1. half-Heusler LiPZn, Mg substitutional on Li, 1 in 16: LDA (remark: doubtful: it includes the strain energy of another functional's geometry) energy of substitution 1.8 eV